We ran DFT (PBEsol) on lithium stannate (Cmc2_1, no. 36) and found that its static ε_r is 7.9.
When β-lead dioxide (+1.5% biaxial strain in the (110) plane) is calculated with HSE06 hybrid DFT, the total energy per atom referenced to zero strain is 7.756 meV/atom and the ⟨σ_∥⟩ (tension positive) is 5.771 GPa.